{"formula": "LaPS", "sg": "Pnma", "case": "(101) surface", "xc": "r2SCAN+rVV10", "surface formation energy [J/m2]": 0.76}
{"formula": "MnBe15Sn16P32", "sg": "P-4", "case": "(111) surface", "xc": "r2SCAN", "remark": "may be polar", "surface formation energy [J/m2]": 0.99}
{"formula": "BaRhGe3", "sg": "I4mm", "case": "(112) face", "xc": "r2SCAN", "surface formation energy [J/m2]": 0.84}
{"formula": "Hf8RuTe6", "sg": "Pmmn", "case": "(011) face", "xc": "r2SCAN", "remark": "perhaps lowered by a distortion", "surface formation energy [J/m2]": 0.72}